Simulation summary

tetragonal AgCuAl$_{2}$Se$_{4}$ in I$\bar{4}$2m, p-type transport / HSE06 + spin-orbit coupling / thermopower at 600 K for a doping level of 1e+18 cm⁻³ 642 μV K⁻¹ / thermopower at 600 K for a doping level of 1e+19 cm⁻³ 446 μV K⁻¹ / thermopower at 600 K for a doping level of 1e+20 cm⁻³ 262 μV K⁻¹ / thermopower at 600 K for a doping level of 1e+21 cm⁻³ 124 μV K⁻¹
rhombohedral NaSmS$_{2}$ in R$\bar{3}$m, p-type transport / r²SCAN + spin-orbit coupling / thermopower at 600 K for a doping level of 1e+18 cm⁻³ 730 μV K⁻¹ / thermopower at 600 K for a doping level of 1e+19 cm⁻³ 532 μV K⁻¹ / thermopower at 600 K for a doping level of 1e+20 cm⁻³ 336 μV K⁻¹ / thermopower at 600 K for a doping level of 1e+21 cm⁻³ 158 μV K⁻¹
triclinic ZnS$_{2}$O$_{7}$ in P$\bar{1}$, conduction electrons / r²SCAN + spin-orbit coupling / thermopower at 600 K for a doping level of 1e+18 cm⁻³ -508 μV K⁻¹ / thermopower at 600 K for a doping level of 1e+19 cm⁻³ -312 μV K⁻¹ / thermopower at 600 K for a doping level of 1e+20 cm⁻³ -135 μV K⁻¹
monoclinic Zn$_{2}$Ta$_{2}$O$_{7}$ in C2/c, conduction electrons / HSE06 + spin-orbit coupling / thermopower at 600 K for a doping level of 1e+18 cm⁻³ -669 μV K⁻¹ / thermopower at 600 K for a doping level of 1e+19 cm⁻³ -471 μV K⁻¹ / thermopower at 600 K for a doping level of 1e+20 cm⁻³ -275 μV K⁻¹ / thermopower at 600 K for a doping level of 1e+21 cm⁻³ -97 μV K⁻¹
MgNb2O6 in P42/mnm, holes / r²SCAN + spin-orbit coupling / thermopower at 600 K for a doping level of 1e+18 cm⁻³ 667 μV K⁻¹ / thermopower at 600 K for a doping level of 1e+19 cm⁻³ 469 μV K⁻¹ / thermopower at 600 K for a doping level of 1e+20 cm⁻³ 274 μV K⁻¹ / thermopower at 600 K for a doping level of 1e+21 cm⁻³ 105 μV K⁻¹
monoclinic LiYSiO$_{4}$ in P2$_{1}$/c, p-type transport / r²SCAN + spin-orbit coupling / thermopower at 600 K for a doping level of 1e+18 cm⁻³ 741 μV K⁻¹ / thermopower at 600 K for a doping level of 1e+19 cm⁻³ 542 μV K⁻¹ / thermopower at 600 K for a doping level of 1e+20 cm⁻³ 346 μV K⁻¹ / thermopower at 600 K for a doping level of 1e+21 cm⁻³ 167 μV K⁻¹
monoclinic GeSb$_{4}$S$_{7}$ in P2$_{1}$/m, conduction electrons / r²SCAN + spin-orbit coupling / thermopower at 600 K for a doping level of 1e+18 cm⁻³ -536 μV K⁻¹ / thermopower at 600 K for a doping level of 1e+19 cm⁻³ -339 μV K⁻¹ / thermopower at 600 K for a doping level of 1e+20 cm⁻³ -154 μV K⁻¹ / thermopower at 600 K for a doping level of 1e+21 cm⁻³ -50 μV K⁻¹
monoclinic Zn$_{3}$In$_{2}$F$_{8}$ in C2/m, p-type transport / HSE06 + spin-orbit coupling / thermopower at 600 K for a doping level of 1e+18 cm⁻³ 670 μV K⁻¹ / thermopower at 600 K for a doping level of 1e+19 cm⁻³ 471 μV K⁻¹ / thermopower at 600 K for a doping level of 1e+20 cm⁻³ 275 μV K⁻¹ / thermopower at 600 K for a doping level of 1e+21 cm⁻³ 98 μV K⁻¹
triclinic BaAg$_{2}$SnSe$_{3}$S in P1, p-type transport / r²SCAN + spin-orbit coupling (remark: The undoped crystal's own electrons and holes change the coefficient by 10 μV/K or more up to 10¹⁸ per cm³ at 600 K and up to 10¹⁹ at 900 K, and the second set's often at heavier doping and lower temperature too. Those values hang on the gap, and on giving electrons and holes the same relaxation time. r2SCAN usually makes a gap too narrow. HSE06 gives these bands a gap of 0.98 eV) / thermopower at 600 K for a doping level of 1e+18 cm⁻³ 452 μV K⁻¹ / thermopower at 600 K for a doping level of 1e+19 cm⁻³ 280 μV K⁻¹ / thermopower at 600 K for a doping level of 1e+20 cm⁻³ 113 μV K⁻¹
Ba2TiSe3S in Immm, electrons / r²SCAN + spin-orbit coupling (remark: The undoped crystal's own electrons and holes change the coefficient by 10 μV/K or more up to 10¹⁹ per cm³ at 300 K, up to 10²⁰ at 600 K and up to 10²⁰ at 900 K, and the second set's often at heavier doping and lower temperature too. Those values hang on the gap, and on giving electrons and holes the same relaxation time. r2SCAN usually makes a gap too narrow. HSE06 gives these bands a gap of 0.36 eV) / thermopower at 600 K for a doping level of 1e+18 cm⁻³ -29 μV K⁻¹ / thermopower at 600 K for a doping level of 1e+19 cm⁻³ -37 μV K⁻¹ / thermopower at 600 K for a doping level of 1e+20 cm⁻³ -72 μV K⁻¹
rhombohedral K$_{2}$Cd(SeO$_{3}$)$_{2}$ in R$\bar{3}$m, conduction electrons / HSE06 + spin-orbit coupling / thermopower at 600 K for a doping level of 1e+18 cm⁻³ -611 μV K⁻¹ / thermopower at 600 K for a doping level of 1e+19 cm⁻³ -415 μV K⁻¹ / thermopower at 600 K for a doping level of 1e+20 cm⁻³ -242 μV K⁻¹ / thermopower at 600 K for a doping level of 1e+21 cm⁻³ -139 μV K⁻¹
hexagonal Ba(ClO$_{4}$)$_{2}$·3H$_{2}$O in P6$_{3}$/m, p-type transport / r²SCAN + spin-orbit coupling (remark: The holes are so heavy that they may hop rather than move in bands, which the calculation assumes) / thermopower at 600 K for a doping level of 1e+18 cm⁻³ 827 μV K⁻¹ / thermopower at 600 K for a doping level of 1e+19 cm⁻³ 629 μV K⁻¹ / thermopower at 600 K for a doping level of 1e+20 cm⁻³ 430 μV K⁻¹ / thermopower at 600 K for a doping level of 1e+21 cm⁻³ 231 μV K⁻¹
Y2Ti2O7 in C2/m, electrons / r²SCAN + spin-orbit coupling (remark: The electrons are so heavy that they may hop rather than move in bands, which the calculation assumes) / thermopower at 600 K for a doping level of 1e+18 cm⁻³ -864 μV K⁻¹ / thermopower at 600 K for a doping level of 1e+19 cm⁻³ -666 μV K⁻¹ / thermopower at 600 K for a doping level of 1e+20 cm⁻³ -467 μV K⁻¹ / thermopower at 600 K for a doping level of 1e+21 cm⁻³ -268 μV K⁻¹
triclinic Zr$_{2}$ON$_{2}$ in P1, conduction electrons / r²SCAN + spin-orbit coupling / thermopower at 600 K for a doping level of 1e+18 cm⁻³ -539 μV K⁻¹ / thermopower at 600 K for a doping level of 1e+19 cm⁻³ -342 μV K⁻¹ / thermopower at 600 K for a doping level of 1e+20 cm⁻³ -160 μV K⁻¹ / thermopower at 600 K for a doping level of 1e+21 cm⁻³ -35 μV K⁻¹
orthorhombic Mg$_{2}$ZnSe$_{2}$S in Cmc2$_{1}$, conduction electrons / r²SCAN + spin-orbit coupling / thermopower at 600 K for a doping level of 1e+18 cm⁻³ -387 μV K⁻¹ / thermopower at 600 K for a doping level of 1e+19 cm⁻³ -198 μV K⁻¹ / thermopower at 600 K for a doping level of 1e+20 cm⁻³ -63 μV K⁻¹
rhombohedral Li$_{8}$SnO$_{6}$ in R$\bar{3}$, conduction electrons / r²SCAN + spin-orbit coupling / thermopower at 600 K for a doping level of 1e+18 cm⁻³ -524 μV K⁻¹ / thermopower at 600 K for a doping level of 1e+19 cm⁻³ -328 μV K⁻¹ / thermopower at 600 K for a doping level of 1e+20 cm⁻³ -148 μV K⁻¹ / thermopower at 600 K for a doping level of 1e+21 cm⁻³ -41 μV K⁻¹